PBE0 predicts that ordered Sc$_{0.8}$In$_{0.2}$N (Immm, no. 71) has a VRH shear modulus G of 150.2 GPa, an E$_{Hill}$ of 364.7 GPa, a Poisson's ratio from the Hill-averaged bulk and shear moduli of 0.214, a longitudinal wave velocity of the polycrystalline aggregate of 8.869 km s⁻¹, a S-wave velocity of the polycrystalline material of 5.353 km s⁻¹ and a Θ$_D$ (elastic) of 779.5 K.
MGGAC predicts that GaRh$_2$Si$_2$ (C2/m, no. 12) has an average DOS within approximately ±0.4 eV of the Fermi level of 0.245 states/eV per atom.
DFT (PBEsol) predicts that TlMgAsCl$_6$ (P312, no. 149) has a direction-averaged hole mass m$_h$ (harmonic mean) of 1.512 m_e, a VRH shear modulus G of 8.06 GPa, an E$_{Hill}$ of 21.39 GPa, a C11 of 40.62 GPa and a C12 of 20.69 GPa.
DFT (PBEsol) predicts that ordered Mg$_{0.25}$Cd$_{0.25}$Zn$_{0.5}$S (I$\bar{4}$2m, no. 121) (+0.75% uniaxial deformation along [110]) (remark: without LO-TO splitting) has a highest Γ-point phonon frequency of 367 cm-1.
DFT (r2SCAN) gives InAl2P3 (I-4m2) (+1% biaxial strain in the (001) plane) a V/N of 22 Å³/atom.
r²SCAN+D3(BJ) predicts that CaHN (I4mm, no. 107) has a static k value of 13.
r²SCAN+D3(BJ) predicts that InGaTe3 (P21/m) has a heat of formation of -0.3 eV per atom.
r²SCAN-L predicts that Al$_2$Zn$_2$Y (I4/mmm, no. 139) has an average DOS within approximately ±0.2 eV of the Fermi level of 0.271 states/eV per atom.
hybrid DFT (HSE06) gives HgCdMgS$_3$ (Imm2, no. 44) a calculated bandgap energy of 2.1 eV.
hybrid DFT (HSE06) gives ScLuO$_3$ (P2$_1$/m, no. 11) a calculated bandgap energy of 5.7 eV.
DFT (PBEsol) gives Bi$_2$CdSr$_2$ (Cmc2$_1$, no. 36) a heat of formation of -0.7 eV per atom.
hybrid DFT (HSE06) gives LuCsSTe (R3m, no. 160) a calculated bandgap energy of 1.9 eV.